DFT results

Formula & Space group & experiment & Method & Formation energy from the elements [eV/atom] \\
\hline
WCrRh6 & P4/mmm & - & r2SCAN & -0.21 \\
monoclinic C$_{3}$H$_{6}$N$_{10}$O & P2$_{1}$/c, #14 & - & r²SCAN+rVV10 & 0.06 \\
monoclinic ZrSc$_{3}$O & Cm, #8 & - & r2SCAN & -1.26 \\
Ni3Mn2W(PO4)6 & P1 & - & r²SCAN+U & -2.11 \\
rhombohedral Ni$_{3}$Co$_{6}$MoTi$_{2}$ & R3m, #160 & - & r2SCAN & -0.15 \\
CeTiF6 & Immm & - & r²SCAN+U & -4.00 \\
thallium iron tungsten oxide (TlFeW$_{2}$O$_{8}$) & #164 & - & r²SCAN+U & -1.93 \\
trigonal IST & P-3m1, #164 & - & r²SCAN+rVV10 & -0.31 \\
tetragonal AuRh$_{2}$Ba$_{5}$ & I4/mcm, #140 & - & r2SCAN & -0.35 \\
tetragonal AlGaRh & I4mm, #107 & - & r2SCAN & -0.69 \\
NbMnRuGa & F-43m & - & r2SCAN & -0.34 \\
(NH4)2Mg3(SO4)3(OH)2·2H2O & Cmc21 & - & r²SCAN+rVV10 & -1.49 \\
orthorhombic CuK$_{2}$Sb & Cmcm, #63 & - & r²SCAN+rVV10 & -0.39 \\
orthorhombic AlGaRuNi & Pmmm, #47 & - & r2SCAN & -0.59 \\
trigonal TbBaNaBr$_{6}$ & P-31c, #163 & - & r²SCAN+rVV10 & -2.16 \\
tetragonal Co$_{2}$HfMg & P4/mmm, #123 & - & r2SCAN & -0.16 \\
tetragonal VLi$_{2}$NaS$_{4}$ & I-42m, #121 & - & r2SCAN & -1.24 \\
Pt2AuSn4 & R-3m & - & r2SCAN & -0.41 \\
orthorhombic Ni$_{3}$Mo$_{2}$Si & Amm2, #38 & - & r2SCAN & -0.26 \\
orthorhombic ordered Sr$_{0.5}$Ca$_{0.5}$Al & Amm2, #38 & - & r2SCAN & -0.22 \\
orthorhombic CrSbTe$_{3}$ & Pnma, #62 & - & r²SCAN+rVV10 & -0.29 \\
Ba4MgTa10O30 & Imm2 & - & r2SCAN & -3.24 \\
orthorhombic FeK$_{2}$Se$_{2}$ & Ibam, #72 & - & r²SCAN+rVV10 & -1.05 \\
Li$_{2}$Tl(CO$_{3}$)(PO$_{4}$) & P2$_{1}$/m, #11 & - & r2SCAN & -1.86 \\
tetragonal V$_{2}$PaYO$_{8}$ & I-4m2, #119 & - & r2SCAN & -3.26 \\
tetragonal PtIrMg$_{2}$ & P4/mmm, #123 & - & r2SCAN & -0.62 \\
trigonal Mo$_{4}$W$_{3}$Ta$_{2}$ & P-3m1, #164 & - & r2SCAN & -0.13 \\
rhombohedral potassium hexafluorophosphate & R-3, #148 & KPF6 (phase not stated): formation enthalpy = -2350.6 kJ/mol, or -3.0453 eV/atom & r2SCAN & -3.02 \\
triclinic K$_{3}$TcO$_{2}$C$_{4}$N$_{4}$ & P-1, #2 & - & r2SCAN & -0.59 \\
Zr3Ti2Pt3 & P63/mcm & - & r2SCAN & -0.97 \\
tetragonal Rh$_{6}$MoTa & P4/mmm, #123 & - & r2SCAN & -0.43 \\
CeIrPtSi2 & P4/nmm & - & r2SCAN & -1.19 \\